First-principles data

Rb2TlI3 (Immm) / HISS+SOC / calculated E_gap: 3.78 eV
Ni2Pt7 (P-31m, #162) / r2SCAN meta-GGA / calculated E_gap: 0.00 eV
Ni6WZn (P4/mmm, #123) / DFT (PBEsol) / calculated E_gap: 0.00 eV
I6KRb2Y (R-3, #148) / r2SCAN meta-GGA / calculated E_gap: 3.93 eV
Al4AsP3 (R3m, #160), under 6 GPa pressure / HSE06 hybrid DFT / calculated E_gap: 1.88 eV
CdSeTe2Zn2 (P2, #3), +1.2% [010] uniaxial strain / HSE06 hybrid DFT / calculated E_gap: 0.96 eV
LaPtSn (P-6m2, #187), under biaxial strain of -1.2% in the (11-20) plane / r2SCAN meta-GGA / calculated E_gap: 0.00 eV
GaInN3Sc (Imm2, #44) / DFT (PBEsol) / calculated E_gap: 1.23 eV
Rb3TaTeSePo2 (Cm) / rev-vdW-DF2 / calculated E_gap: 1.22 eV
P2PbZn (I-42d, #122), under biaxial strain of +1% in the (001) plane / HISS / calculated E_gap: 0.93 eV
AuBr3 (gold tribromide) (P-1, #2), under 4.5 GPa pressure / r2SCAN+D3(BJ)-ATM / calculated E_gap: 0.66 eV
GeHgRb2Se4 (I-42m, #121) / HSE06 hybrid DFT / calculated E_gap: 2.53 eV
InAl2N3 (P3m1), at 4.5 GPa / SOGGA11 / calculated E_gap: 1.36 eV
cubic aluminum nitride (F-43m, #216) / DFT (PBEsol) / calculated E_gap: 3.19 eV; vs lab value: band gap = 5.34 eV (zincblende)
Al4SnO8 (C2/m) / B3LYP / calculated E_gap: 5.80 eV
CaLiRbTe2 (I-4m2, #119) / HSE06 hybrid DFT / calculated E_gap: 3.12 eV